Simulation summary

SnPtS₃Se (Ima2) | PBEsol | E_form -0.43 eV/atom
Sr4MnFeO6 (Cc) | r2SCAN | net spin moment 0.08 μ_B/atom